formula & symmetry & method & DOS within ~0.2 eV of EF [states/eV per atom] \\
\hline
Sc3CuO & P4/mbm & r2SCAN+D3(BJ) & 0.640 \\